Computed values

[r2SCAN ΔSCF on r2SCAN+rVV10 geometries] bare α-Al2O3 (0001) substrate, surface Al atom (bonded to 3 O, and to O of the adsorbate; 0.3 Å above the adsorbate-free surface's top heavy atom) beside intact adsorbed MeOH, adsorption density 0.73 nm⁻² (remark: its calibration, in a metal, may not carry over): Al 2p3/2 BE (vs. E_vac of the adsorbate-free surface, one-point calibration to experiment) = 78.63 eV
[RPBE ΔSCF on r2SCAN+rVV10 geometries] bare, unpassivated (110) RuAl, surface Al atom (bonded to 6 Ru and 3 Al, and to 2 Si of the adsorbate; level with the adsorbate-free surface's top heavy atom) beside reacted trisilylamine (split into H4NSi3 (on Al and Ru) and 5 × H (on Ru)), adsorption density 1.00 nm⁻² (remark: its lab check passed, but had no case like this; its calibration, in a metal, may not carry over; other products may be lower): Al 2p3/2 BE (vs. EF, one-point calibration to experiment) = 72.25 eV